First-principles data

We ran SevenNet-0 (machine-learned potential) on KTlO2 (P-3m1) and found that its K0 is 68 GPa.

When ordered Zn₀.₄Cd₀.₆S₀.₂Se₀.₈ (Imm2) (+0.75% biaxial strain parallel to (001)) is calculated with PBEsol (remark: without LO-TO splitting), the highest phonon wavenumber at q = 0 (without LO–TO splitting) is 283 cm-1.

We ran PET-MAD-S 1.6 (machine-learned potential) on InGaO₃ (R3c) (-0.75% biaxial strain parallel to (0001)) and found that its strain energy is 1.660 meV per atom and its direction-averaged in-plane stress σip (positive for tension) is -3.236 GPa.

When Ca2Pt3Sn (R-3m) is calculated with SevenNet-l3i5 (machine-learned potential), the volume is 20.4 Å3/atom.

When SnGe (C2/m) is calculated with PET-OMat-S (machine-learned potential), the volume is 23.8 Å3/atom.

When Pb₂CdI₆ (P-31m) is calculated with HSE06+D3, the computed bandgap is 3.17 eV.

When ordered In₀.₅Al₀.₅As₀.₅Sb₀.₅ (R3m) is calculated with TM (remark: doubtful: it includes the strain energy of another functional's geometry), the E_f is -0.09 eV atom⁻¹.

When SnGe7Si4 (P1) (-1.6% biaxial strain in the (001) plane) is calculated with PBEsol, the volume is 22.1 Å3/atom.

We ran PBEsol on ordered Hf₀.₅Ti₁.₅SiC₃ (P3m1) (-1.5% biaxial strain parallel to (0001)) (remark: without LO-TO splitting) and found that its highest phonon wavenumber at q = 0 (without LO–TO splitting) is 797 cm-1.

We ran HISS+SOC on BiSbTe3 (P2/m) (remark: doubtful: the k-points may have missed a band edge, or a crossing of bands) and found that its computed direct band gap is 0.264 eV.

When La4IrIn3 (Pmm2) is calculated with r2SCAN+rVV10, the volume is 30.1 Å3/atom.

We ran PBEsol on TaV2Mo5 (I4/mmm) and found that its E_f is -0.11 eV atom⁻¹.

We ran HSE12s+SOC on YAuNi (Imma) (using the YPtNi cell parameters) and found that its near-Fermi-level density of states (DOS, window half-width ≈ 0.2 eV) is 0.426 states/eV per atom.

We ran r2SCAN on ordered Hg₀.₆Zn₀.₄Te (I-4m2) and found that its computed direct band gap is 0.245 eV.

When Ga5P3Sb2 (R3m) (on the lattice of In5P3Sb2) is calculated with HSE06, the computed bandgap is 0.00 eV.

We ran r2SCAN on BaAgGe (P4/nmm) and found that its near-Fermi-level density of states (DOS, window half-width ≈ 0.2 eV) is 0.679 states/eV per atom, its directionally averaged bare plasma frequency is 3.231 eV, its in-plane Drude plasma frequency is 3.902 eV, its ħω_p,c is 0.935 eV, its ρ × λ (directional average) is 20.61 10⁻¹⁶ Ω m² and its bulk resistivity × MFP, basal plane is 14.18 10⁻¹⁶ Ω m².

We ran PBEsol on TaZr₂ (I4/mmm) and found that its E_f is 0.16 eV atom⁻¹.

We ran PET-OMat-S+D3(BJ) (machine-learned potential) on CdIn₂SeTe₃ (P1) and found that its K0 is 28 GPa.

We ran PBEsol on BaCaCuGe (R3m) and found that its K0 is 21 GPa.

When BaSrLaNbO₆ (Cm) is calculated with rev-vdW-DF2 (remark: doubtful: the cell and its end members may not have kept one structure), the E_mix (ref. Ba₂LaNbO₆ and Sr₂LaNbO₆, both C2/m) is 4.115 meV per atom.

When PdSn₄ (Ccce) is calculated with PBEsol, the minimum optical phonon frequency ω_min at the Γ point (imaginary modes negative) is 43.51 cm-1.

We ran r2SCAN on RhNiCu₂ (Fm-3m) (using the RhNiZn₂ cell parameters) and found that its near-Fermi-level density of states (DOS, window half-width ≈ 0.2 eV) is 1.199 states/eV per atom, its Fermi velocity averaged over the Fermi surface is 2.112 10⁵ m/s, its spin polarization ratio near the Fermi energy is -74.73 %, its maximum spin magnetic moment on a single atom is 0.747 μB, its directionally averaged bare plasma frequency is 4.827 eV and its ρ × λ (directional average) is 8.746 10⁻¹⁶ Ω m².

When Mg₃In₂O₆ (R3m) is calculated with AK13 (remark: doubtful), the harmonic mean of the directional hole effective masses is 3.118 m_e.

We ran GW (G0W0@PBEsol) on ordered Mg₀.₂Hg₀.₄Cd₀.₄S (Imm2) (using the MgHg₂Zn₂S₅ cell parameters) and found that its computed bandgap is 1.39 eV.